Calculations on the gas-phase dissociative ionization e⁻ + MoCpCl(CO) → MoCl(CO) + Cp⁺ + 2 e⁻ with CCSD(T)//ωB97X-D3(BJ) (remark: not checked against measurements; a large triples correction) yield a thermodynamic threshold energy at 0 K of 12.36 eV. Calculations on In migration by the interstitial mechanism in MoN (Pnma) (axes b < c < a) with DFT (r2SCAN) yield a QTAIM charge of In in the ground-state configuration of 1.32 e, a m_In, lowest-energy state of 0 μB, a defect relaxation volume in the ground state of 29.2 Å^3, a minimum In-N distance in the ground state of 2.24 Å and a minimum In-Mo distance in the ground state of 2.77 Å. Calculations on an O atom (bonded to 2 In and 2 Zn; 3.22 Å from the defect) at interstitial H (charge +1; as a hydroxyl; nearest metals Zn at 2.4 Å, Zn at 2.4 Å, Zn at 2.5 Å, Ga at 2.6 Å and Zn at 2.6 Å) in amorphous 1:3:6 indium-gallium-zinc oxide with HSE06 on r2SCAN geometries (remark: such values missed their lab check; a learned potential made the glass) yield a C_Q (e²qQ/h) of ¹⁷O of -3.23 MHz. With hybrid DFT (HSE06), we obtain for a substitutional hafnium impurity at the aluminum site neighboring a substitutional sulfur impurity at the nitrogen site (HfAl–SN) in aluminium nitride (charge 0, spin 1, about C3v symmetry, nucleus: N with 3 Al at 1.84 to 1.86 Å and 1 Hf at 2.10 Å, 2.1 Å from the atom with the most spin, mean of 3 alike) a p-projected spin magnetization within the atom's PAW sphere of 0.006 electrons.